DFT results

Q: What does r²SCAN give for orthorhombic Au-In-Ga compound Au₄In₂Ga [Cmcm, No. 63]?
A: The bulk resistivity times mean free path along the axis where the product is largest is 20.5 ×10⁻¹⁶ Ω m².

Task: estimate the r²SCAN result for tetragonal Ti-V-W compound TiV₂W₅ [I4/mmm, No. 139].
Answer: bulk resistivity times mean free path along the axis where the product is largest 6.52 ×10⁻¹⁶ Ω m²

Q: What does r2SCAN+U give for Ni2Fe3Ti(PO4)6 [R3]?
A: The bulk resistivity times mean free path along the axis where the product is largest is 158 ×10⁻¹⁶ Ω m² and the charge-current spin polarization P_j is 31 %.